formula, case, functional, remark, result
amorphous Si3N4 slab bearing 4.3 NH2 and 4.3 NH per square nanometer of surface, "etch step (*N)2SiF2 + HF(g) + NH3(g) → (*N)SiF3 + *NH + NH3(g) (HF breaking the Si-N back bond, with NH3 as the proton's relay; once the site has reacted with 1 HF), Si site with initial bond lengths Si-F 1.59, 1.60 Å and Si-N 1.71, 1.73 Å, breaking the 1.71 Å bond, 1.16 nm² cell", RPBE//r²SCAN+rVV10, "not checked against measurements; a better way to the gas may need less; its edge-sharing tetrahedra may be unusually reactive; one patch of a glass that a learned potential made; one site of one small amorphous model; the surface is metastable, as it has a lower form", E_des of the gaseous product -0.03 eV
β-ZrF4(100), "ligand transfer F* + SiCl4 → Cl* + SiFCl3, which hands Cl to a top Zr atom (originally bonded to 6 F; already with 2 Cl in place of as many F), 1.54 nm² cell", rev-vdW-DF2//r²SCAN+rVV10, not checked against measurements; includes a rearrangement after desorption; other bonds change too, E_des(product) -0.66 eV
W(110) + 0.9 Cl nm⁻² (terrace), "etch step *WO + *Cl → WOCl(g) (the W is an adatom, and takes Cl from the terrace), 1.13 nm² slab cell", RPBE//r²SCAN+rVV10, not checked against measurements; the open-shell product is less sure, E_des(product) 5.30 eV
"dried amorphous SiO2, with strained, exposed Si and 1.4 free OH per nm²", "reaction O-H* + Si2Cl6 → O-Si(SiCl3)Cl2* + HCl (first ligand exchange; SiCl3 = trichlorosilyl), A_cell = 1.45 nm²", RPBE//r²SCAN+rVV10, not checked against measurements; includes a rearrangement after desorption; one patch of a glass that a learned potential made, ΔE_des (gaseous product) -0.74 eV
(01-12) surface of GaF3 with one extra GaF3 unit, "ligand transfer F* + SiCl2(CH3)2 → Cl* + SiFCl(CH3)2, which hands Cl to the added Ga atom (originally bonded to 6 F), 2.01 nm² slab cell", ωB97M-V//r²SCAN+rVV10, not checked against measurements; includes a rearrangement after desorption; the product has a lower form, E_des(product) -0.07 eV
anatase TiO2(001) hydroxylated to 4.7 terminal OH per nm², "etch step *Ti + *OH + HI(g) → *Ti-I + H2O(g) (HI turning OH into H2O), 1.28 nm² slab cell", r²SCAN+rVV10, not checked against measurements; a better way to the gas may need less, E_des(product) 1.76 eV
"Si0.5Ge0.5(100) fully covered by OH–Si–Ge–H dimers, with the adsorbates on alternating sides of the row", "etch step (*GeH)(*Si)2Si(OH) + HF(g) + H2O(g) → (*GeH)(*Si)SiF(OH) + *SiH + H2O(g) (HF breaking the Si-Si back bond, with H2O as the proton's relay), Si site, nearest neighbors before the step: O 1.66 Å, Si 2.35 Å, Si 2.36 Å, Ge 2.47 Å, bond broken: 2.35 Å, cell area: 1.22 nm²", r²SCAN+rVV10, not checked against measurements; a better way to the gas may need less; one random arrangement of the alloy; other bonds change too, E_des of the gaseous product 0.48 eV